Computed values

TiSiO4 (space group I41md) | MACE-MPA-0 (machine-learned potential) | bulk modulus B 244 GPa
Al3B4N7 (space group R3m) | PET-OMat-S (machine-learned potential) | bulk modulus B 257 GPa
Sr6NiPt (space group P312) | HSE06 | bulk modulus B 19 GPa
SrIr2SnSb (space group P4/nmm) | PBEsol | bulk modulus B 122 GPa
Y2ScH3I6 (space group Cm) | r2SCAN+D3(BJ) | bulk modulus B 27 GPa
Sc2RhPd (space group P4/mmm) | PBEsol | bulk modulus B 136 GPa
Cd4ZnS5 (space group I-4) | PBEsol | bulk modulus B 64 GPa
Bi2IBr5 (space group P1) | HSE06+D3(BJ) | bulk modulus B 14 GPa
Ti2RhN (space group R-3m) | MACE-MPA-0 (machine-learned potential) | bulk modulus B 180 GPa
LaYCo2 (space group Amm2) | PBEsol | bulk modulus B 60 GPa
La2CrGa6 (space group Fm-3m) | PBEsol (remark: not the ground state) | bulk modulus B 78 GPa
V2MoO6 (space group P42/mnm) | PET-OMat-S (machine-learned potential) (remark: doubtful: it relaxed to a cell whose proportions differ from the given one's by over 8%) | bulk modulus B 214 GPa
HgZn2O3 (space group Fdd2) | SevenNet-0 (machine-learned potential) | bulk modulus B 113 GPa
ZrU3S4Se4 (space group Pm) | MACE-MPA-0 (machine-learned potential) | bulk modulus B 98 GPa
Ge5Te6 (space group C2/m) | PET-OMAD-S (machine-learned potential) | bulk modulus B 42 GPa
TiTa5Pt2 (space group P-4m2) | PET-OMat-S (machine-learned potential) | bulk modulus B 199 GPa
YAgSe2 (space group P2/m) | PBEsol | bulk modulus B 52 GPa
V2In (space group I4/mmm) | r2SCAN | bulk modulus B 145 GPa
Fe3Co2Ni (space group P4mm) | PBEsol | bulk modulus B 165 GPa
TiRu2Ni2Al3 (space group Amm2) | SOGGA11 | bulk modulus B 165 GPa
LaPtAlSi2 (space group I4mm) | PET-OMAD-S (machine-learned potential) | bulk modulus B 107 GPa
lanthanum scandate (space group R-3) | MACE-MPA-0 (machine-learned potential) | bulk modulus B 126 GPa
AuGa5Te8 (space group P-42m) | PET-OMat-S (machine-learned potential) | bulk modulus B 28 GPa
Nb2CoAl3 (space group P63/mmc) | SevenNet-l3i5 (machine-learned potential) | bulk modulus B 159 GPa
Ni6TiSiGe3 (space group P-6m2) | MACE-MPA-0 (machine-learned potential) | bulk modulus B 163 GPa
LuAlTa2O8 (space group P2) | PBEsol | bulk modulus B 194 GPa
CsBeCl3 (space group C2/m) | PBEsol | bulk modulus B 13 GPa
La5Au (space group P4/mmm) | PBEsol | bulk modulus B 34 GPa
ZrMo3C2N2 (space group C2/m) | PBEsol | bulk modulus B 320 GPa
Mg2CdZnS4 (space group Cm) | PBEsol | bulk modulus B 63 GPa
Hf2Pt2AlSb (space group I-42d) | PBEsol | bulk modulus B 152 GPa
Cd4MgZn3O8 (space group P1) | MACE-MPA-0 (machine-learned potential) | bulk modulus B 106 GPa